{"formula": "Sc3NiGa3Ge2", "sg": "P-62m, no. 189", "xc": "MACE-MPA-0 (machine-learned potential)", "isotropic shear modulus μ (Hill approximation) [GPa]": 49.62, "isotropic Young's modulus in the Voigt–Reuss–Hill (VRH) scheme [GPa]": 126.5, "elastic stiffness coefficient c11 [GPa]": 141.0, "elastic stiffness coefficient c12 [GPa]": 70.39, "elastic stiffness coefficient c13 [GPa]": 64.22, "elastic stiffness coefficient c33 [GPa]": 165.5}